DFT results

Crystal & Space group & Case & Theory & Result \\
\hline
Ge$_2$La$_3$Pd$_2$ & Immm & - & PET-MAD-S 1.6 (machine-learned potential) & volume per atom 25 Å³ per atom \\
Y3ScRh4Te4 & P-43m & - & r2SCAN & E$_f$ -1.2 eV atom⁻¹ \\
Hf6RuS & P-1 & - & BEEF-vdW & density of electronic states g(E) within roughly 0.4 eV on either side of the Fermi level 0.655 states/eV per atom \\
In$_3$ScZr$_2$(100) surface & Cmmm & 6.6 Å thick layer & MS0 & density of electronic states g(E) within roughly 0.2 eV on either side of the Fermi level 1.173 states/eV per atom \\